Simulation summary

With r2SCAN+rVV10, we obtain for cerium-doped tetragonal-phase ZrO₂ (P42/nmc), doping level 6.25% of cation sites (epitaxially strained to the (001) plane of the polar phase at -2% biaxial strain, in its own lowest-energy orientation, single Zr₃₀Ce₂O₆₄ SQS) a Ce effective coordination number of 7.7, a d_mean(Ce), bond length of 2.282 angstrom, a Zr effective coordination number of 6.9, a d_mean(Zr), bond length of 2.153 angstrom, an O effective coordination number of 3.5 and a d_mean(O), bond length of 2.160 angstrom. Calculations on polar orthorhombic (Pca21) HfO2 with Ce on 6.25% of the cation sites ((111) film at -2% biaxial strain, one quasi-random Hf30Ce2O64 cell) with r2SCAN+rVV10 yield a Ce effective coordination number of 6.7, a d_mean(Ce), bond length of 2.248 angstrom, a Hf effective coordination number of 6.8, a d_mean(Hf), bond length of 2.120 angstrom, an O effective coordination number of 3.4 and a d_mean(O), bond length of 2.124 angstrom.